r2SCAN+rVV10//PBE0-D3(BJ) run on gas-phase reaction CH3NHCH2CH2N(CH3)CH3 → CH3N(CH3)CHCH2 + CH3NH2 (remark: the same calculation in ωB97M-V missed its lab check on main-group barriers) finished: Eyring activation enthalpy at 298 K (single step) = 254.3 kJ/mol
r2SCAN-D4/SMD//B3LYP-D4 run on Si–O bond cleavage in Si(OH)₃-OB(OH)₃⁻ (borosilicate glass cluster model) by H₃PO₄ in aqueous solution, 1 M etchant, 3 more waters treated explicitly, associative channel (remark: this method missed its lab check) finished: ΔG_RC relative to isolated reactants (T = 25 °C) = -25.9 kJ/mol, Gibbs free energy of the first transition state (Si-O bond formation) relative to the separated reactants at 25 °C = 31.1 kJ/mol, ΔG of the first intermediate (adduct) vs. separated reactants at 25 °C = 24.7 kJ/mol, relative Gibbs energy of TS2 (hydrogen transfer, 25 °C, separated reactants as zero) = 31.7 kJ/mol, free energy of intermediate 2 (an adduct) with respect to the isolated reactants at 25 °C = 12.9 kJ/mol, Gibbs free energy change from the isolated reactants to the third transition state (coupled Si-O cleavage and H transfer) at 25 °C = 18.3 kJ/mol
r²SCAN run on amorphous 1:3:2 indium-gallium-zinc oxide, Zn atom (bonded to 4 O; 3.40 Å from the defect) at an O vacancy (charge +2; the missing O was bonded to 3 Ga; nearest metals Ga at 1.9 Å, Ga at 1.9 Å, Ga at 2.4 Å, Zn at 2.7 Å and Zn at 3.1 Å) (remark: not checked against measurements; a learned potential made the glass; without the cell's charged background, about 0.2 eV higher per unit of positive charge; with the core hole its sign may differ) finished: ΔE_B(Zn 1s, initial state) with respect to the pristine-film Zn average = -0.24 eV, initial-state zinc 1s core-electron binding energy minus that of the same atom without the defect = 0.12 eV
r2SCAN+rVV10 run on AlN(101̄0) surface with each top-layer Al capped by one NH₂ and each top-layer N by one H, band of the rock of CH3 bonded to Si (mixed with the rock of NH2 bonded to Al; the 2nd highest in wavenumber of 3 such; 2 modes per cell) at the reacting site after the step N-H* + SiMe3(NMe2) → N-SiMe3* + HNMe2, simulation cell of 0.9 nm² (remark: the product may have lower forms) finished: intensity-weighted harmonic frequency ΣI_iω_i/ΣI_i = 753 cm⁻¹